| Formula | Space group | System | Theory | Remark | Result |
|---|---|---|---|---|---|
| monoclinic HfO2 | P21/c | C on O's site, on the O site with 3 Hf neighbours at a mean 2.08 Å, net spin 0 μB at charge +4 and 1 μB at charge +3, in a metastable form at charge +4 | hybrid DFT (HSE06) | it has rearranged away from the named sites | mass-weighted displacement ΔQ between the charge states (+4/+3) 3.01 amu^½ Å; largest displacement of an atom between the charge states (+4/+3) 0.20 Å |
| amorphous InGaZnO4 (cooled at 3 K/ps) | - | O atom (bonded to 2 Ga and 2 Zn; 3.24 Å from the defect) at an O vacancy (charge 0; the missing O was bonded to 2 Ga and 1 Zn; nearest metals Zn at 1.4 Å, Ga at 1.6 Å, Ga at 2.6 Å, Ga at 3.2 Å and Zn at 3.5 Å) | DFT (r2SCAN) | such values missed their lab check; a learned potential made the glass | quadrupole coupling C_Q of ¹⁷O -2.60 MHz; field-gradient asymmetry η 0.68 |